Computed values

Compound & Space group & System & Method & Remark & Result \\
\hline
Al2Sn4O11 & P-1 & - & HSEsol & - & calculated VBM–CBM gap 3.28 eV \\
CdSn$_{2}$As$_{2}$(11-20) surface & R-3m, No. 166 & 6.1-Å-thick slab & GGA-PBEsol & - & electronic DOS in a window of about ±0.2 eV centered on the Fermi energy 0.397 states/eV per atom \\
Mg$_{2}$Sc$_{6}$N & Fm-3m, No. 225 & neutral $\mathrm{Mg_{Sc}}$, calculated in a cell of 36 atoms & HSE & - & electronic DOS in a window of about ±0.4 eV centered on the Fermi energy 0.641 states/eV per atom \\
Rb$_{2}$ZnTe$_{2}$ & Ibam, No. 72 & - & HLE16 & - & calculated maximum bandgap in the neighbourhood of the Fermi energy 3.078 eV; calculated E$_{LUMO}$ − E$_{HOMO}$ 3.078 eV \\
TiNb$_{4}$(110) surface & C2/m, No. 12 & 13.0-Å-thick slab & GGA-PBEsol & - & surface energy σ 2.54 J m-2 \\
ordered Sc$_{0.5}$Ga$_{0.5}$N(10-10) surface & R-3m, No. 166 & 4.5-Å-thick slab & GGA-PBEsol & - & ionisation energy 3.05 eV \\
Rb$_{2}$ReBr$_{6}$ & Fm-3m, No. 225 & - & TASK & not the ground state & largest local spin magnetic moment μ$_{spin}$ 2.811 μ_B \\
Cs$_{2}$Zn$_{3}$S$_{4}$ & Ibam, No. 72 & neutral $\mathrm{V_{Cs}}$, relative to the pure elements, supercell of 36 atoms & r²SCAN & - & formation energy E$_{f}$ 3.73 eV \\
NaAuSe$_{2}$(010) surface & P2$_{1}$/c, No. 14 & 16.7-Å-thick slab & HSE & - & calculated VBM–CBM gap 0.89 eV \\
Sr$_{2}$MgS$_{3}$(10-10) surface & P-3m1, No. 164 & 7.0-Å-thick slab & r²SCAN & - & surface energy σ 0.85 J m-2 \\
BaPdO3 & C2/m & - & HISS & - & calculated smallest direct gap 4.325 eV \\
MgPt$_{2}$Si$_{2}$ & C2/m, No. 12 & neutral $\mathrm{V_{Pt}}$, calculated in a cell of 30 atoms & r2SCAN+SOC & - & electronic DOS in a window of about ±0.4 eV centered on the Fermi energy 0.278 states/eV per atom \\
YNiGe$_{3}$(100) surface & Cmmm, No. 65 & 8.1-Å-thick slab & GGA-PBEsol & - & surface energy σ 1.28 J m-2 \\
TiPo & P6$_{3}$/mmc, No. 194 & $\mathrm{Sn_{Po}}$, 1 of 18 replaced & r²SCAN & doubtful: the cells may differ in a second way, such as a distortion that only some of them made, so their differences needn't come from the stated change & substitution energy E$_{sub}$ -0.57 eV \\
Rb2NaMnF6 & I4/mmm & - & r²SCAN & - & net spin moment 0.40 μB per atom \\
ScBi2AlO6 & P21/c & Pb substituting for Bi, 1 in 8 & r²SCAN & - & cell length a 5.451 Å; b lattice parameter 5.603 Å; unit-cell parameter c 9.516 Å; average bond length at the dopant site (8 nearest neighbors) 2.571 Å; lattice volume change on a per-atom basis -0.004 % \\
CuAl2-type Cr$_{2}$B & - & $\mathrm{Cl_{B}}$, 25% Cl substitution & PBEsol+DMFT & - & maximum dynamically screened moment of a d shell in the paramagnetic state 0.288 μ_B; largest unscreened (instantaneous) d-shell local moment 1.994 μ_B \\
Pb$_{4}$Sn$_{3}$S$_{7}$ & Imm2, No. 44 & neutral $\mathrm{S_{Pb}}$ (site 3 of 4), relative to the pure elements, supercell of 28 atoms & r2SCAN+rVV10 & - & formation energy E$_{f}$ 2.81 eV \\
Hf$_{4}$Ta$_{2}$Al$_{3}$C$_{3}$ & C2/c, No. 15 & neutral $\mathrm{Al_{Ta}}$, relative to the pure elements, supercell of 24 atoms & r2SCAN+SOC & doubtful: it includes the strain energy of another functional's geometry & formation energy E$_{f}$ 1.91 eV \\
ordered LiSn$_{0.5}$Ge$_{0.5}$S$_{2}$ & Cm, No. 8 & $\mathrm{Ga_{Sn}}$, 1 of 4 replaced & HSE & doubtful: it includes the strain energy of another functional's geometry & substitution energy E$_{sub}$ 0.74 eV \\
GaAlSe3 & R3c & (11-20) surface, 12.9 Å film & GGA-PBEsol & doubtful: the cells may differ in a second way, such as a distortion that only some of them made, so their differences needn't come from the stated change & ionisation energy 6.08 eV \\
Ta3W2Ru & P4/mmm & - & r2SCAN+SOC & doubtful: it includes the strain energy of another functional's geometry & formation energy -0.26 eV per atom \\
Sr2Sb2O4BrCl & Pm & - & HSE & - & cell length a 7.072 Å; b lattice parameter 4.170 Å; unit-cell parameter c 7.729 Å; ρ 4.485 g/cm3; mean nearest-neighbour distance 2.290 Å; angle β between the conventional lattice vectors a and c 103.7 ° \\
half-Heusler HfPtPb & - & - & GGA-PBEsol & without LO-TO splitting & maximum zone-center phonon frequency (no LO-TO splitting) 154 cm^-1 \\